Simulation summary

r²SCAN+rVV10//rev-vdW-DF2 predicts that Si<sub>3</sub>H<sub>8</sub>(ads) → SiH<sub>3</sub>SiH<sub>2</sub>(ads) + SiH<sub>3</sub>(ads) on Si-terminated TiSi<sub>2</sub>(111) (C54 phase) precovered with 10.3×10¹⁴ CH<sub>3</sub> per cm² (surface cell area 1.36 nm²) (remark: the same calculation in rev-vdW-DF2 missed its lab check on clean surfaces' barriers; the layer has a lower arrangement that the search missed; the surface itself rearranges; may include a further rebuilding of the surface; only an estimate, as no saddle converged) has an E<sub>a</sub>,app (from the gas-phase reactant) of 2.70 eV. LDA on r²SCAN+rVV10 geometries predicts that a freestanding (001)-oriented antipolar Pbca HfO<sub>2</sub> thin film with a thickness of 6 cation layers (indexed with a = 10.0 Å, b = 5.2 Å, c = 5.0 Å, clean slab biaxially strained by +1.5%) (remark: not checked against measurements; it may have no barrier to the lower form; only metastable) has a surface energy (mean of both faces, relative to the equally strained crystal) of 2.05 J/m^2, a total energy minus that of the strain-free bulk P21/c structure of 645.3 meV per cation and a size of the vacuum-level shift from one face to the other of 0.00 eV. HSE06 predicts that a defect pair of the C self-interstitial and the C self-interstitial in 4H-silicon carbide [P6<sub>3</sub>mc] (net magnetization 0 μB (q = +2), 1 μB (q = +1)) (remark: from an extrapolated curve; such barriers missed their lab check, and real ones can be far lower) has a classical barrier for electron capture at charge state +2 (configuration-coordinate diagram) of 1.46 eV. PBEsol at r²SCAN's lattice predicts that a defect pair of Ge at the Zr position and C at the O position in m-zirconia (charge +2, at a 3-fold site of O, C1 symmetry, local vibrational mode: the 2nd highest of 2) (remark: its lab check passed, but had no case like this) has a harmonic frequency of 1308 1/cm.